DFT results

Compound; Symmetry; Theory; Formation energy from the elements [eV/atom]
Cu2LaAs2O4Se2; No. 12; r2SCAN meta-GGA; -1.42
Mo2OCl8; No. 12; r2SCAN+U+rVV10; -1.01